We ran GGA-PBEsol on TiNi2Si in No. 225 and found that its E_f is -0.69 eV atom⁻¹.